a-InGaZnO (In:Ga:Zn = 1:2:1), O vacancy holding one H (charge 0; as H on metal; the missing O was bonded to 1 In and 2 Ga; nearest metals Ga at 1.8 Å, Ga at 2.3 Å, Ga at 3.1 Å, In at 3.4 Å and Ga at 3.5 Å)
functional: HSE06 on r2SCAN geometries
remark: not checked against measurements; a learned potential made the glass; this form is never the stable one in HSE06
root-mean-square width of the entire electron spin resonance spectrum arising from indium, gallium and hydrogen hyperfine interactions: 165.6 mT
residual In, Ga and H hyperfine-induced ESR width without the dominant nucleus (SD of the full spectrum about its centre): 4.6 mT
spin participation ratio (as a fraction of a cell of about 170 atoms): 0.016

amorphous In-Ga-O with In:Ga = 1:5, O atom (bonded to 1 In and 2 Ga; 2.64 Å from the defect) at an O vacancy (charge 0; the missing O was bonded to 1 In and 2 Ga; nearest metals In at 1.8 Å, Ga at 1.8 Å, Ga at 3.0 Å, Ga at 3.1 Å and Ga at 3.5 Å)
functional: HSE06 on r2SCAN geometries
remark: such values missed their lab check; a learned potential made the glass
¹⁷O C_Q: 6.46 MHz

Si–N bond cleavage by aqueous HF2⁻ in the silicon nitride cluster model Si(OH)3-NHSi(NH2)3, 3 further explicit waters, etchant at 1 mol/L, associative path
functional: ωB97M-V/SMD//B3LYP-D4
remark: this method missed its lab check; ωB97M-V's Si-N barriers are far below those from measured etch rates
gas-phase electronic component of the free-energy barrier at 25 °C: -30.1 kJ/mol
continuum solvation contribution to the Gibbs energy of activation at 25 °C: 83.1 kJ/mol
contribution of the zero-point energy change to the free energy of activation at 25 °C: 2.0 kJ/mol
thermal enthalpy component of the free energy barrier at 25 °C: -2.7 kJ/mol
ΔG‡ − ΔH‡ at 25 °C (entropic term, −TΔS‡): 5.3 kJ/mol

GaAlAs2 in the P-4m2 structure with 6.25% substitution of Al by Mg (6.8×10²⁰ cm⁻³), ordered alloy, periodic array of neutral dopants, at the undoped r2SCAN lattice, no spin-orbit coupling
functional: HSE06 on r2SCAN geometries
remark: not checked against measurements
number of mobile holes per impurity atom: 1
calculated energy gap of the pure host crystal: 1.825 eV

the gas-phase protolysis Pt(CH3)2(cod) + H2O2 → Pt(CH3)(OOH)(cod) + CH4, cod: 1,5-cyclooctadiene
functional: transition-state theory with Eckart tunneling on PW6B95-D3(BJ)//ωB97X-D3(BJ)
remark: the same calculation in ωB97M-V missed its lab check on rates
log10 k at 100 °C (high-pressure limit, k in cm³ molecule⁻¹ s⁻¹): -29.9
log10 k at 200 °C (high-pressure limit, k in cm³ molecule⁻¹ s⁻¹): -26.8
log10 k at 300 °C (high-pressure limit, k in cm³ molecule⁻¹ s⁻¹): -24.6
log10 k at 400 °C (high-pressure limit, k in cm³ molecule⁻¹ s⁻¹): -23.1

clean TiN(100), intact adsorbed MoOCl4, coverage 0.86 per nm²
functional: r2SCAN on r2SCAN+rVV10 geometries
remark: partly dissociated, with a bond stretched by over 18%; may be in another magnetic state
surface work function in the presence of the adsorbate: 5.12 eV

a-InGaZnO (In:Ga:Zn = 1:4:1), O atom (bonded to 2 Ga and 1 Zn; 3.23 Å from the defect) at an O vacancy (charge +2; the missing O was bonded to 2 Ga and 2 Zn; nearest metals Ga at 2.0 Å, Zn at 2.4 Å, Ga at 2.8 Å, Zn at 2.9 Å and Zn at 3.3 Å)
functional: DFT-r2SCAN
remark: such values missed their lab check; a learned potential made the glass
¹⁷O C_Q: 4.03 MHz
electric-field-gradient (EFG) asymmetry η: 0.42

hydroxylated (0001) surface of α-Al2O3 at a bridging OH coverage of 15.3 nm⁻², band of the Mo-O stretch of O bonded to Al and Mo (one mode per cell) at the reacting site after the step O-MoF5* + H2O → O-MoF4(OH)* + HF (earlier: MoF6 binds at O-H and loses F as HF), 1.4 nm² cell
functional: rev-vdW-DF2
remark: not checked against measurements; the product may have lower forms
IR intensity per cell from the dynamic dipole normal to the surface: 130 km/mol